Computed values

Compound  Space group  System  Theory  Volume per atom [Å^3/atom]
B$_2$Al$_5$As$_5$Sb$_2$  R3m  -  PET-OMAD-S (machine-learned potential)  21
ordered In$_{0.5}$Ga$_{0.5}$P$_{0.5}$As$_{0.5}$  C2  I212121 configuration  DFT (PBE)  25
Cu$_2$Bi  P6$_3$/mmc  pressure: 6 GPa  MS2  16
Ti$_3$Cr$_3$S  Cm  -  PET-MAD-S 1.6 (machine-learned potential)  14